DFT results

Task: estimate the LDA result for Bi2NbO6 (Pbca) (10 GPa).
Answer: density of states within about 0.4 eV of the Fermi energy 0.381 states/eV per atom

Task: estimate the PBEsol result for Mo3CrN4 (C2/m) (+1.5% uniaxial strain along [0001]).
Answer: density of states within about 0.4 eV of the Fermi energy 0.550 states/eV per atom, largest local spin magnetic moment μ_spin 0.941 μ_B, total energy per atom referenced to zero strain 4.139 meV/atom and σ_uniaxial (tensile > 0) 9.690 GPa

Q: What does PBEsol give for RuH3 (R-3c)?
A: The density of states within about 0.4 eV of the Fermi energy is 0.496 states/eV per atom and the largest local spin magnetic moment μ_spin is 0.002 μ_B.

Q: What does optB88-vdW give for Nb3WS7Se (P3m1) ((0001) biaxial strain, ε = -0.5%) (remark: doubtful)?
A: The density of states within about 0.4 eV of the Fermi energy is 0.540 states/eV per atom.

Task: estimate the PBEsol result for Ge2Sn9C (P3m1).
Answer: density of states within about 0.4 eV of the Fermi energy 0.206 states/eV per atom

Q: What does PBEsol give for Sn2GeC (Pm)?
A: The density of states within about 0.4 eV of the Fermi energy is 0.328 states/eV per atom.

Task: estimate the r²SCAN result for Sn8Cu5Au3 (Pm) ([001] axis strained uniaxially by +2%).
Answer: density of states within about 0.4 eV of the Fermi energy 0.309 states/eV per atom

Q: What does PBEsol give for Al4In2NSb5 (P3m1) (6 GPa)?
A: The density of states within about 0.4 eV of the Fermi energy is 0.169 states/eV per atom.

Q: What does revTPSS give for NiCo3Si8 (Cmmm) (5 GPa)?
A: The density of states within about 0.4 eV of the Fermi energy is 0.246 states/eV per atom.

Task: estimate the PBEsol result for ZrHf2CN2 (C2/m) (ordered, space group C2/m).
Answer: density of states within about 0.4 eV of the Fermi energy 0.261 states/eV per atom

Q: What does PBE give for C2SiN4 (Imma)?
A: The density of states within about 0.4 eV of the Fermi energy is 0.071 states/eV per atom.

Task: estimate the PBEsol result for Ga4Au (Ccce).
Answer: density of states within about 0.4 eV of the Fermi energy 0.349 states/eV per atom

Q: What does PBEsol give for Ni7Co2Mn3 (P2/m) ((001) biaxial strain, ε = -0.8%)?
A: The density of states within about 0.4 eV of the Fermi energy is 1.274 states/eV per atom, the spin polarisation near the Fermi level is 22.60 %, the largest local spin magnetic moment μ_spin is 2.692 μ_B, the total energy per atom referenced to zero strain is 1.808 meV/atom and the avg. in-plane stress (+ = tension) is -3.552 GPa.

Task: estimate the r²SCAN result for TaSnW2S8 (Pmm2).
Answer: density of states within about 0.4 eV of the Fermi energy 0.199 states/eV per atom

Q: What does PBEsol give for Mo2TaN3 (P-6m2) ([0001] axis strained uniaxially by -2%)?
A: The density of states within about 0.4 eV of the Fermi energy is 0.395 states/eV per atom, the total energy per atom referenced to zero strain is 9.125 meV/atom and the σ_uniaxial (tensile > 0) is -14.91 GPa.

Q: What does PBE give for SnSi5C4Ge2 (P3m1) ([1-100] axis strained uniaxially by -1.2%)?
A: The density of states within about 0.4 eV of the Fermi energy is 0.174 states/eV per atom and the σ_uniaxial (tensile > 0) is -1.637 GPa.

Q: What does PBEsol give for Al3CoIr2 (C2/m) ([010] axis strained uniaxially by +2.4%) (remark: doubtful)?
A: The density of states within about 0.4 eV of the Fermi energy is 0.340 states/eV per atom and the spin polarisation near the Fermi level is 12.70 %.

Q: What does LDA give for Ni11Ge2Se4 (P4mm)?
A: The density of states within about 0.4 eV of the Fermi energy is 0.705 states/eV per atom.

Task: estimate the PBEsol result for W2Ti2SeSTe6 (Pm) (+1.5% biaxial strain in the (001) plane).
Answer: density of states within about 0.4 eV of the Fermi energy 0.437 states/eV per atom

Task: estimate the PBEsol result for Mn9PtFe2 (P4/mmm).
Answer: density of states within about 0.4 eV of the Fermi energy 1.400 states/eV per atom

Task: estimate the PBE+D3 result for HgBa2Ca2Cu3O8 (P4/mmm) (-0.5% biaxial strain in the (001) plane) (remark: doubtful: the average over energy may be far from the value at the Fermi level itself, and can even change the other way).
Answer: density of states within about 0.4 eV of the Fermi energy 0.142 states/eV per atom

Task: estimate the LDA result for Pt2SSe3 (P21/m) ([001] axis strained uniaxially by -1.5%).
Answer: density of states within about 0.4 eV of the Fermi energy 0.234 states/eV per atom

Task: estimate the PBE result for Zn13Fe (C2/m) ((001) biaxial strain, ε = +1.6%).
Answer: density of states within about 0.4 eV of the Fermi energy 0.281 states/eV per atom

Q: What does PBE give for ScHfCo2 (P4/mmm) (P4/mmm order with 33% unlike pairs)?
A: The density of states within about 0.4 eV of the Fermi energy is 0.543 states/eV per atom, the spin polarisation near the Fermi level is 23.65 %, the largest local spin magnetic moment μ_spin is 0.837 μ_B and the ΔE relative to the Fm-3m configuration is -8.869 meV/atom.

Q: What does LDA give for Sn (Pm-3m) (started as Pm-3m)?
A: The density of states within about 0.4 eV of the Fermi energy is 0.551 states/eV per atom.

Task: estimate the PBE+D3(BJ) result for Hf3Sn2Se6Te4 (P3m1).
Answer: density of states within about 0.4 eV of the Fermi energy 0.301 states/eV per atom

Task: estimate the PBEsol result for VTi2HfO8 (Pmmm) ([001] axis strained uniaxially by -3%).
Answer: density of states within about 0.4 eV of the Fermi energy 0.226 states/eV per atom, spin polarisation near the Fermi level 92.34 %, largest local spin magnetic moment μ_spin 0.993 μ_B, total energy per atom referenced to zero strain 13.35 meV/atom and σ_uniaxial (tensile > 0) -13.35 GPa

Q: What does GFN1-xTB (tight binding) give for C5Si7 (P3m1) (6 GPa)?
A: The density of states within about 0.4 eV of the Fermi energy is 0.165 states/eV per atom.

Q: What does rVV10 give for TaNbC2 (Fd-3m)?
A: The density of states within about 0.4 eV of the Fermi energy is 0.338 states/eV per atom.

Task: estimate the rev-vdW-DF2 result for Cu2MgO3 (P4mm) (3 GPa) (remark: doubtful).
Answer: density of states within about 0.4 eV of the Fermi energy 0.318 states/eV per atom

Q: What does r²SCAN give for Pt4TiZr3Si4 (Pm) (remark: doubtful: the average over energy may be far from the value at the Fermi level itself, and can even change the other way)?
A: The density of states within about 0.4 eV of the Fermi energy is 0.287 states/eV per atom.

Task: estimate the RPBE result for hexagonal MnSb (collinear AFM, moments changing sign from one (0001) plane to the next).
Answer: density of states within about 0.4 eV of the Fermi energy 0.832 states/eV per atom, largest local spin magnetic moment μ_spin 3.329 μ_B and energy relative to the FM-initialized state 115.8 meV per Mn atom
When MnSb (P63/mmc) is measured, the ordered moment is 3.3 μB (powder, for Mn, 293 K, form factor extrapolated to H = 0, neutron diffraction).